Computed values

monoclinic (P21/c) HfO2 with Sr on 9.38% of the cation sites and compensating vacancies on 4.69% of the O sites, stress-free, one quasi-random Hf29Sr3O61 cell by r²SCAN (remark: not checked against measurements; the polar phase is strongly distorted) -> ΔE vs. Pca2_1 -58.9 meV per formula unit
reaction Al(N(CH3)2)2(MeCp)* → Al(N(CH3)2)(MeCp)* + N(CH3)2* on Al/Sc-terminated Al3Sc(111) by RPBE//rev-vdW-DF2 (remark: this method puts whole depositions too far uphill) -> ΔE_rxn (species adsorbed separately) -0.36 eV
Si0.5Ge0.5(100)-(2×1):H (one H per dimer atom), etch step (*Si)2Si(OH)2 + H2O(g) → (*Si)Si(OH)3 + *SiH (H2O breaking the Si-Si back bond; once the site has reacted with 1 H2O), attack on the 2.36 Å bond of Si, initial distances to O, O, Si and Si of 1.64, 1.65, 2.36 and 2.36 Å respectively, 1.22 nm² slab cell by transition-state theory on HSE06-D3(BJ)//r²SCAN+rVV10 with a CCSD(T) cluster correction (remark: r2SCAN+rVV10 missed its lab check on barriers; one random arrangement of the alloy) -> log₁₀[r(1 Torr, 25 °C)/s⁻¹] for reaction from the gas phase (r per free site) -15.3, log₁₀[r(1 Torr, 250 °C)/s⁻¹] for reaction from the gas phase (r per free site) -8.1, log₁₀[r(1 Torr, 600 °C)/s⁻¹] for reaction from the gas phase (r per free site) -4.2, log10 of the rate constant in s⁻¹ for passage from the adsorbed state through the TS at 25 °C -12.1, log10 of the rate constant in s⁻¹ for passage from the adsorbed state through the TS at 250 °C -1.9, log10 of the rate constant in s⁻¹ for passage from the adsorbed state through the TS at 600 °C 3.4
the gas-phase ion-pair formation e⁻ + MoO2FCl → MoO2Cl⁺ + F⁻ + e⁻ by ωB97M-V//ωB97X-D3(BJ) (remark: not checked against measurements) -> thermochemical threshold at 0 K 11.58 eV
ionizing electron–SF5Br collision yielding a SF4Br cation made of loosely bound fragments, neutral F and 2 free electrons in the gas phase by PBE0-D3(BJ)//ωB97X-D3(BJ) (remark: not checked against measurements) -> thermochemical threshold at 0 K 12.91 eV
pristine AlN (10-10) facet, surface Al atom (bonded to 3 N, and to O of the adsorbate; 0.1 Å below the adsorbate-free surface's top heavy atom) beside intact adsorbed H2O2, coverage 1.08 × 10¹⁴ cm⁻² by r²SCAN ΔSCF on r²SCAN+rVV10 geometries (remark: its lab check passed, but had no case like this; at best metastable, as a reacted form is lower) -> Al 2p3/2 relative binding energy (substrate line set to zero) 0.56 eV, initial-state term of ΔEB(Al 2p3/2) relative to the substrate line 0.28 eV, final-state (screening) contribution to the Al 2p3/2 binding energy shift from the substrate line 0.28 eV
non-crystalline Si3N4 with 4.3 surface NH2 and 4.3 surface NH per square nanometer, reaction N-H* + HfCl4 → N-HfCl3* + HCl at a full inhibitor layer of butanoic acid (bound by nPrCOOH + NH2* → C4H7O2* + NH3; 4.3 per nm²), A = 1.16 nm² per cell by ωB97M-V//r²SCAN+rVV10 (remark: not checked against measurements; from a constrained structure, not a true saddle; its edge-sharing tetrahedra may be unusually reactive; one patch of a glass that a learned potential made; the slab has a lower form; the true top may be higher) -> transition-state level, with the zero of energy at the separated reactants 0.18 eV, reaction barrier from the adsorbed state 1.60 eV, TS energy on the inhibited surface relative to that on the uninhibited surface, each at its best site 1.51 eV
gas-phase reaction SiCl(CH3)3 + cyclo[NHSiH2NHSiH2] → Si(CH3)3(NHSiH2NHSiH2Cl), second reactant: a molecular model of a silazane ring of two Si; surface modeled: silicon nitride by ωB97X-D3(BJ) -> Si···Cl distance for the cleaved bond in the product 4.23 Å, Mayer bond order (MBO) of the cleaved Si–Cl bond in the product 0.00, r(Si–N) for the bond formed in the product 1.75 Å, BO_Mayer(Si–N) of the new bond in the product 1.01, r(Si–Cl) for the bond formed in the product 2.07 Å, BO_Mayer(Si–Cl) of the new bond in the product 1.09
amorphous GaZnO_x (Ga/Zn = 5/1), O atom (neighbours Ga at 1.82 Å (which has 4 O), Ga at 1.97 Å (6 O), Ga at 2.01 Å (4 O); 2.64 Å from the defect) at an O vacancy (charge +1; the missing O was bonded to 3 Ga; nearest metals Ga at 1.9 Å, Ga at 2.1 Å, Ga at 2.2 Å, Zn at 2.9 Å and Ga at 3.0 Å) by LAK on r²SCAN geometries (remark: a learned potential made the glass; it may ionize in a larger cell; this form is never the stable one in HSE06) -> spin-up minus spin-down s-electron count in the atomic PAW sphere 0.010 electrons, spin-up minus spin-down p occupancy of the atom's PAW sphere 0.047 electrons
migration of the H atom deeper into Cu at its (100) surface, 1.7 H/nm², most stable site at depth ≤ 2.15 Å → most stable site at 2.15–4.3 Å depth by r²SCAN+rVV10 on rescaled rev-vdW-DF2 geometries -> effective barrier for the overall process, ZPE not included 0.27 eV
GaN, H_i–Fe_Ga complex, charge +1, spin 5/2, about C3v symmetry, nucleus: N with 1 H at 1.01 Å and 3 Ga at 1.95 Å, 3.06 Å from the atom with the most spin by r²SCAN on HSE06 geometries (remark: in a test radical the isotropic part was over 25% off the all-electron value) -> isotropic ¹⁴N hfcc 0.62 MHz, dipolar hyperfine coupling T of ¹⁴N (A∥ = A_iso + 2T) 0.48 MHz
interstitial Cl in amorphous In-Zn oxide (In:Zn = 1:2), at a site where it rests at charge -1 as a chloride ion, with Cl bonded to In at 2.64 Å, Zn at 2.82 Å, In at 2.89 Å, Fermi level at the conduction band minimum, against ½Cl2 by HSE (remark: a learned potential made the glass; not checked against measurements; one site in one model) -> defect formation energy, q = -1 -0.66 eV
alpha-quartz SiO2 (space group P3221), Sn on Si's site next to interstitial O, charge 0, C1 symmetry by HSE06 at r²SCAN's lattice -> bond length r(O–O) in the defect center 1.470 Å
AlN:La (layered hexagonal, planarity enforced, 8.33% of all cation sites, alternate (0001) planes doped), no applied stress or strain, modeled with an Al44La4N48 cell by GGA-PBEsol (remark: not checked against measurements) -> ΔE vs. wurtzite (B4) 272.9 meV per formula unit
gas-phase reaction Co(SiH3)(CO)4 → Co(CO)4 + SiH3 by a collision-limit estimate on ωB97M(2)//PBE0-D3(BJ) (remark: not checked against measurements; far from the other functionals) -> log10 of an upper bound on the high-pressure rate constant in s⁻¹ at 200 °C -17.6, log10 of an upper bound on the high-pressure rate constant in s⁻¹ at 300 °C -11.2, log10 of an upper bound on the high-pressure rate constant in s⁻¹ at 400 °C -6.7
wurtzite-type AlN(0001) layer contacted on both sides by grounded NiAl(110) electrodes, 8 cation layers in the film, NiAl (CsCl prototype) strained to the film's in-plane lattice, sharp-interface monodomain model, layers indexed from tail to head of P by r²SCAN+rVV10 (remark: not checked against measurements; the electrode is strained by up to 6.0%) -> plane-resolved DOS at E = EF in cation plane no. 1 0.0051 per eV per cation, plane-resolved DOS at E = EF in cation plane no. 2 0.00053 per eV per cation, plane-resolved DOS at E = EF in cation plane no. 3 5.6e-05 per eV per cation, plane-resolved DOS at E = EF in cation plane no. 4 8.8e-06 per eV per cation, plane-resolved DOS at E = EF in cation plane no. 5 4.3e-05 per eV per cation, plane-resolved DOS at E = EF in cation plane no. 6 0.00023 per eV per cation